| crystal | symmetry | system | functional | remark | result |
|---|---|---|---|---|---|
| Fe3 Mg2 P1 | R$\bar{3}$m | point defect Zn$_{Fe}$, sublattice concentration 1/12 | PBEsol+DMFT | not the ground state | largest lasting moment of a d shell in the paramagnet 1.523 μB; largest instantaneous moment of a d shell 2.161 μB |
| Ba5 Se4 Te1 | Immm | (100) surface plane, 9.4 Å thick film | GGA-PBEsol | - | electron affinity 2.3 eV |
| ScBr$_3$ (scandium bromide) | - | 2D slab | GGA-PBEsol | - | ionization potential 7.2 eV |
| Hg3 Te4 Zn1 | P$\bar{4}$3m | - | Stillinger-Weber (force field) | - | volume 32 Å³/atom |
| Li4SrBi2 | C2/m | - | r²SCAN | - | onset of strong absorption (10 per μm) 2.120 eV; reflectance at 589 nm 38.09 %; refractive index at 589 nm 4.176; extinction coefficient at 589 nm 0.438; refractive index at 193 nm 0.881; extinction coefficient at 193 nm 1.852 |
| hexagonal tantalum diboride | - | point defect Ca$_{Ta}$, sublattice concentration 1/24 | HSE | - | density of states within about 0.4 eV of the Fermi level 0.246 states/eV per atom |
| As2 Ni4 Sc1 | P4$_2$/mnm | point defect Y$_{Sc}$, sublattice concentration 1/4 | GGA-PBEsol | - | substitution energy -0.3 eV |
| Ba1 Ga1 Sb3 Sn1 | P2$_1$/m | (010) surface plane, 6.7 Å thick film | GGA-PBEsol | - | calculated band gap 0.0 eV |